Computed values

DFT-PBEsol predicts that a (1 1 0) slab of Al3ZnCo2 (No. 123) (8.1 Å thick) has a work function of 4.71 eV.

BLYP gives FeRu4Co4Ni (P4/m) (remark: doubtful) a net moment of 0.85 μB per atom.

DFT-PBEsol gives Cd substituting for Pd (10-fold site) in Pd3S (Cmcm) (1 in 24) a density of states within about 0.4 eV of the Fermi level of 0.514 states/eV per atom.

HISS predicts that a (11-20) slab of AlZnAsS (No. 160) (5.9 Å thick) has a theoretical band gap of 2.14 eV.

DFT-HSE06 gives the (010) surface of MgTe2 (Pnnm) (10.6 Å film) a surface energy of 0.29 J/m².

r2SCAN+rVV10 predicts that rock-salt MgSe (Fm-3m) has a volume of 20.2 Å³ per atom.

r2SCAN-L predicts that FeRbS2O8 (No. 147) (remark: not the ground state) has a largest spin moment on one atom of 4.056 μB.

WC predicts that a (1 0 1) slab of In4Pt (No. 125) (6.4 Å thick) has a theoretical band gap of 0.00 eV.

PBEsol+SOC gives Co8RhTi3 (No. 10) a net moment of 0.64 μB per atom.

r2SCAN+SOC gives a neutral C interstitial in ZrRh2Cu (P4/mmm) (32-atom cell, from the pure elements) (remark: doubtful: it includes the strain energy of another functional's geometry) a defect formation energy of -0.62 eV.

DFT-PBEsol gives the (111) surface of YGa3 (Pm-3m) (9.7 Å film) a density of states within about 0.2 eV of the Fermi level of 0.386 states/eV per atom.

SevenNet-l3i5+D3(BJ) (machine-learned potential) gives neutral C on the N site in HgC4N2H4Br2 (No. 12) (relative to the pure elements, supercell of 26 atoms) a defect formation energy of 1.28 eV.